{"compound": "cubic aluminum (Al)", "space_group": "No. 225", "system": "oxygen atoms inserted at random interstitial positions, defect-to-lattice-site ratio 12.0:100", "method": "PBEsol", "typical d_NN(O–O) [Å]": 3.07, "typical shortest O–Al distance for each O atom [Å]": 1.88, "typical d_NN(Al–Al) [Å]": 2.78}
{"compound": "orthorhombic iridium monosilicide (IrSi)", "space_group": "No. 62", "system": "oxygen atoms inserted at random interstitial positions, defect-to-lattice-site ratio 12.0:100", "method": "PBEsol", "remark": "a cell changed shape, which a film might not allow", "typical d_NN(O–O) [Å]": 3.67, "typical shortest O–Ir distance for each O atom [Å]": 2.13, "typical shortest O–Si distance for each O atom [Å]": 1.68, "typical d_NN(Ir–Ir) [Å]": 2.80, "typical shortest Ir–Si distance for each Ir atom [Å]": 2.34, "typical d_NN(Si–Si) [Å]": 2.68}
{"compound": "hexagonal tantalum nitride (TaN)", "space_group": "No. 187", "system": "oxygen atoms randomly occupying nitrogen lattice sites, 11.8 defects per 100 lattice sites, i.e. 24% of the N sublattice", "method": "PBEsol", "typical d_NN(O–O) [Å]": 2.88, "typical shortest O–N distance for each O atom [Å]": 2.88, "typical shortest O–Ta distance for each O atom [Å]": 2.23, "typical d_NN(N–N) [Å]": 2.90, "typical shortest N–Ta distance for each N atom [Å]": 2.20, "typical d_NN(Ta–Ta) [Å]": 2.87}
{"compound": "amorphous phase of W45N30O25", "system": "melted and then quenched", "method": "PBEsol", "remark": "not fully relaxed; a learned potential made the glass", "O-to-closest-O separation (typ.) [Å]": 2.56, "typical O→N NN distance [Å]": 2.63, "typical O→W NN distance [Å]": 1.95, "N-to-closest-N separation (typ.) [Å]": 2.73, "typical N→W NN distance [Å]": 1.96, "W-to-closest-W separation (typ.) [Å]": 2.69}
{"compound": "NiAl", "space_group": "Pm-3m", "system": "randomly placed interstitial O atoms, 2.8 per 100 lattice sites", "method": "PBEsol", "remark": "not fully relaxed", "typical d_NN(O–O) [Å]": 5.03, "typical shortest O–Al distance for each O atom [Å]": 1.79, "typical shortest O–Ni distance for each O atom [Å]": 1.94, "typical d_NN(Al–Al) [Å]": 2.82, "typical shortest Al–Ni distance for each Al atom [Å]": 2.44, "typical d_NN(Ni–Ni) [Å]": 2.80}